Task: estimate the one-shot HSE06 on r²SCAN+rVV10 orbitals and geometries result for a free-standing (001) film of 6 cation layers cut from monoclinic (P21/c) ZrO2 (with 2 HCl taken up on each face per 27 Å² cell) (remark: this method missed its lab check; sensitive to the arrangement of H; the k-mesh can miss a band edge).
Answer: bulk-referenced ionization potential (average of the two surfaces) 9.73 eV